When CaCu2F6 (C2/m, no. 12) is calculated with r²SCAN and HSE06, the static permittivity is 7.5.

We ran DFT (r2SCAN) on Mg3ZnO4 (R-3m) and found that its static permittivity is 12.5.

We ran DFT (r2SCAN) on RbNaO (P4/nmm, no. 129) and found that its static permittivity is 11.9.

We ran DFT (r2SCAN) on BaZrO3 (I4/mcm) and found that its static permittivity is 53.2. When BaZrO3 (Pm-3m) is measured, the static permittivity is 39.